Simulation summary

Within LAK ΔSCF on r2SCAN geometries, an In atom (neighbours O at 2.07, 2.14, 2.32 and 2.52 Å; H at 1.69 Å; nearest metal Zn at 3.17 Å; 1.69 Å from the defect) at an O vacancy holding two H (charge 0; as two H on metals; the missing O was bonded to 2 In and 2 Zn; nearest metals In at 2.0 Å, Zn at 2.2 Å, In at 2.3 Å, Zn at 2.5 Å and Zn at 3.5 Å) in low-density amorphous InGaZnO4 (5.53 g/cm³) (remark: not checked against measurements; a learned potential made the glass) is found to have an In 3d XPS binding energy shift vs. the mean over In atoms in the defect-free film of 0.02 eV.